Simulation summary

formula	theory	remark	thermochemical threshold energy at 0 K [eV]
gas-phase dissociative ionization e⁻ + SnCl3(NMe2) → SnCl2(NMe2)⁺ + Cl + 2 e⁻	B2GP-PLYP-D3(BJ)//ωB97X-D3(BJ)	not checked against measurements	11.16
electron-induced ion-pair dissociation of gaseous Ru(CO)4 into CO⁺ and Ru(CO)3⁻	PBE0-D3(BJ)//ωB97X-D3(BJ)	not checked against measurements	13.98
gas-phase dissociative electron attachment e⁻ + SiMe2(NMe2) → SiMe2 + NMe2⁻	r2SCAN-D4//ωB97X-D3(BJ)	not checked against measurements	2.58
dissociative electron ionisation of an isolated VBr4 molecule giving neutral VBr3, Br⁺ and 2 outgoing electrons	B2GP-PLYP-D3(BJ)//ωB97X-D3(BJ)	not checked against measurements; an electronic state is unsure	14.73
the gas-phase dissociative electron attachment e⁻ + InMe2Et → InMeEt⁻ + CH3	CCSD(T)//ωB97X-D3(BJ)	not checked against measurements	1.36
the gas-phase dissociative ionization e⁻ + IrH(PF3) → Ir(PF3)⁺ + H + 2 e⁻	PBE0-D3(BJ)//ωB97X-D3(BJ)	not checked against measurements; includes a large, rough spin-orbit shift	10.92
gas-phase electron-impact dissociative ionization e + GaH(NH3) → GaH⁺ + NH3 + 2e	CCSD(T)//ωB97X-D3(BJ)	not checked against measurements	8.85
the gas-phase dissociative ionization e⁻ + ZrCl2Br → ZrClBr⁺ + Cl + 2 e⁻	CCSD(T)//ωB97X-D3(BJ)	not checked against measurements	12.48
the gas-phase ion-pair formation e⁻ + ZnH → Zn⁺ + H⁻ + e⁻	B2GP-PLYP-D3(BJ)//ωB97X-D3(BJ)	not checked against measurements	9.59
electron-impact ion-pair formation from gas-phase CH2BrI giving CH2I⁺ and Br⁻	PBE0-D3(BJ)//ωB97X-D3(BJ)	not checked against measurements	7.92
gas-phase dissociative electron attachment e⁻ + RuCpCl(CO)2 → RuCp(CO)2 + Cl⁻	B2GP-PLYP-D3(BJ)//ωB97X-D3(BJ)	not checked against measurements	-0.17
dissociative electron attachment to gas-phase PCl yielding Cl⁻ and P	B2GP-PLYP-D3(BJ)//ωB97X-D3(BJ)	not checked against measurements	-0.24
dissociative attachment process e + IrO2I → I⁻ + IrO2 in the gas phase	B2GP-PLYP-D3(BJ)//ωB97X-D3(BJ)	not checked against measurements	-0.16
the gas-phase ion-pair formation e⁻ + CoCl2(NHMe2) → CoCl(NHMe2)⁺ + Cl⁻ + e⁻	PBE0-D3(BJ)//ωB97X-D3(BJ)	not checked against measurements	7.27
the gas-phase dissociative ionization e⁻ + TaF4(OiPr) → TaF3(OiPr) + F⁺ + 2 e⁻	r2SCAN-D4//ωB97X-D3(BJ)	not checked against measurements	23.66
dissociative electron attachment to gas-phase ScI2 yielding ScI⁻ + I	ωB97M-V//ωB97X-D3(BJ)	not checked against measurements	2.31